First-principles data

The band of the O-H stretch of weakly hydrogen-bonded OH bonded to Si (2 modes per cell) at the reacting site after the step O-HfCl3* + O → O-HfOCl2* + Cl (earlier: HfCl4 binds at O-H and loses Cl as HCl) on SiO2(101) (α-cristobalite, 4.9 single silanols/nm²) (cell area 1.6 nm²) was studied in rev-vdW-DF2 (remark: the product may have lower forms), where its mean bond distance of the stretching bonds equals 0.976 Å.
the transition state of the gas-phase protolysis NiCp2 + CH3CH2OH → Ni(CH3CH2O)Cp + CpH (triplet PES) was studied in ωB97X-D3(BJ), where its breaking Ni–C bond length equals 2.35 Å, its MBO(Ni–C) for the breaking bond equals 0.63, its breaking H–O bond length equals 1.36 Å, its MBO(H–O) for the breaking bond equals 0.28, its Ni-O distance (forming bond) equals 1.89 Å and its Ni–O Mayer bond order (forming bond) equals 0.59.
Nb solute at the Σ13 (31-40)/[0001] symmetrical tilt grain boundary of hcp Ru (one solute per 0.83 nm² of boundary area) was studied in PBEsol (remark: only its sign in r2SCAN was checked against measurements), where its Rice-Wang ΔW_sep per solute, no solute migration to a better surface site after cleavage (< 0 embrittling) equals 0.37 eV.
Within r²SCAN, interstitial Cr in TaB2 in P6/mmm (remark: not checked against measurements; the ideal crystal is unstable in this method; it pushes an atom of B off its site) is found to have a solution energy of Cr relative to bulk Cr of 6.82 eV.
An O atom (bonded to 2 Al at 1.76 Å and 1 Ga at 2.27 Å; 2.1 Å from the defect's centre; 0.9 Å into the amorphous Al2O3 from the interface) at an O vacancy (charge +2; 1.0 Å into the amorphous Al2O3 from the interface) in a stack of amorphous Al2O3 on (-201) β-Ga2O3 was studied in HSE06 (remark: one small model of the interface; the glass has partly ordered), where its net charge on O from ground-state IAO population analysis equals -0.88 e.
Within r²SCAN-D4/SMD//B3LYP-D4, the aqueous reaction Si(NH2)3(OSi(OH)3) + H3PO4 → Si(OH)(NH2)3 + Si(OH)3(OP(O)(OH)2) (1 M undissociated species in pure water, implicit solvent only) (remark: checked against only a few measurements) is found to have a free energy of reaction ΔGr (T = 25 °C) of 16.0 kJ/mol.
Within r²SCAN+rVV10, SiH2Cl2 adsorbed on bare zinc-blende ZnS(110) (coverage 0.82 per nm², intact) is found to have a slab deformation energy of 0.05 eV, an E_def(adsorbate) of 0.02 eV, an interaction energy (E_int) of the distorted fragments, adsorbate and surface of -0.69 eV, an adsorption energy contribution from nonlocal vdW correlation of -0.30 eV, a change in vibrational zero-point energy (ZPE) due to adsorption of 0.02 eV and a highest harmonic wavenumber of the adsorbate of 2309 cm^-1.
Within binary-encounter-Bethe (BEB) theory on G0W0 levels//ωB97X-D3(BJ), gaseous Zr(OEt)3 (name: triethoxozirconium) (remark: not checked against measurements) is found to have a total ionization cross section at an incident electron energy of 8 eV of 0.507 Å², a total ionization cross section at an incident electron energy of 10 eV of 0.952 Å², a total ionization cross section at an incident electron energy of 12 eV of 2.17 Å², a total ionization cross section at an incident electron energy of 15 eV of 4.91 Å², a total ionization cross section at an incident electron energy of 20 eV of 11.0 Å² and a total ionization cross section at an incident electron energy of 30 eV of 19.7 Å².
An O atom (neighbours Ga at 1.82 Å (which has 4 O), Ga at 1.85 Å (4 O), In at 2.16 Å (6 O); 3.89 Å from the defect) at an O vacancy (charge +2; the missing O was bonded to 1 In and 2 Ga; nearest metals Ga at 2.1 Å, Ga at 2.2 Å, In at 2.9 Å, In at 3.3 Å and Ga at 3.4 Å) in amorphous In-Ga mixed oxide with a molar In-to-Ga ratio of 1:2 (broadening of 1 eV, energy axis shifted so the ZnO peak matches experiment) was studied in LAK with a full core hole on r²SCAN geometries (remark: not checked against measurements; a learned potential made the glass), where its absolute height of the 1st of 4 peaks in the oxygen K-edge absorption spectrum equals 1.23 Mb, its oxygen K-edge photoabsorption cross section at peak 2 of 4 equals 0.83 Mb, its O K-edge XANES intensity at the top of peak 3 of 4 (as a cross section) equals 0.76 Mb and its O K-edge XAS peak cross-section (peak 4 of 4) equals 0.77 Mb.
Within BEEF-vdW on rev-vdW-DF2 geometries, an ordered monolayer of the sulfonic acid C18H38O3S (R-SO3H → RSO3* + H*, R = octadecyl, H* on a surface anion) on bare rutile GeO2(110) (remark: not checked against measurements; sensitive to the slab's thickness; a small difference, which magnifies errors) is found to have a differential reaction energy per molecule from 2.80 to 3.74 molecules/nm² (negative = favorable) of -1.3 eV.
HfO2 (polar orthorhombic, No. 29) doped with Y and Ta on 6.25% and 6.25% of the cation sites respectively (+2% biaxially strained (001) film, disorder represented by a single Hf28Y2Ta2O64 SQS, concerted polarization flip, polar and spacer layers exchanging roles) was studied in LDA (remark: not checked against measurements), where its polarization switching barrier equals 23.2 meV per formula unit, its end-point energy difference of the switching path (final minus initial) at fixed dopant arrangement equals -1.8 meV per formula unit and its ½ΔP on switching, c-axis component equals 50.2 μC/cm2.
the gas-phase protolysis Rh(cod)Cp + PH3 → Rh(PH2)(cod) + CpH (cod: 1,5-cyclooctadiene) was studied in transition-state theory with Eckart tunneling on ωB97M-V//ωB97X-D3(BJ) (remark: this method missed its lab check on rates), where its log₁₀ reaction probability per collision (100 °C, high-pressure limit) equals -23.0, its log₁₀ reaction probability per collision (200 °C, high-pressure limit) equals -19.1, its log₁₀ reaction probability per collision (300 °C, high-pressure limit) equals -16.6 and its log₁₀ reaction probability per collision (400 °C, high-pressure limit) equals -14.8.
Within transition-state theory with Eckart tunneling on CCSD(T)//ωB97X-D3(BJ), the gas-phase reaction NH3 + SiCl(OSiH3)3 → HCl + Si(NH2)(OSiH3)3 (second reactant: a molecular model of a chloride; surface modeled: silica) (remark: not checked against measurements) is found to have a log10 of the bimolecular rate constant in cm³/(molecule·s) at 100 °C (high-pressure limit) of -21.4, a log10 of the bimolecular rate constant in cm³/(molecule·s) at 200 °C (high-pressure limit) of -19.9, a log10 of the bimolecular rate constant in cm³/(molecule·s) at 300 °C (high-pressure limit) of -18.9 and a log10 of the bimolecular rate constant in cm³/(molecule·s) at 400 °C (high-pressure limit) of -18.1.
ZrSSe stacked AbC AcB on a SnSe2 layer, its S side down and Se side up (S-Zr-Se) (stacking listed bottom to top, anions in uppercase, layers strained to a common in-plane lattice constant) was studied in HSE06 on r²SCAN+rVV10 geometries (remark: not checked against measurements), where its valence band maximum at 0.24 of the way from Γ to M relative to the upper vacuum level equals -6.516 eV, its VBM weight on layer 1 from the bottom equals 99 %, its VBM weight on layer 2 from the bottom equals 1 %, its CBM energy at the M point referenced to the top-surface vacuum level equals -5.152 eV, its fraction of the CBM probability density in layer 1 from the bottom equals 65 % and its fraction of the CBM probability density in layer 2 from the bottom equals 35 %.
Within harmonic transition-state theory on RPBE//rev-vdW-DF2, MoI4* → MoI3* + I* on Mo(110) precovered with 10.7 NH/nm² (surface cell area 1.12 nm²) (remark: the barrier may be far too high, as the path may not begin at the reactant's lowest pose; the layer rearranges into a higher form than its reference, and a lower one may exist; may be too fast, as any rise to the separated fragments isn't counted) is found to have a decadic logarithm of the reactive sticking coefficient at 300 °C in the absence of blocking by the layer of -6.8.
P-4m2 GaAlAs2 with 3.4×10²⁰ Se atoms/cm³ occupying 1.56% of the As positions (periodically doped ordered alloy, neutral impurities, r2SCAN cell parameters from before doping, excluding SOC) was studied in TASK on r²SCAN geometries (remark: not checked against measurements), where its εF − εc for rigid undoped-host bands at matched electron concentration equals 0.369 eV and its density of states at EF with the host bands unperturbed and EF shifted to give the same electron concentration equals 2.9e+21 per eV per cm³.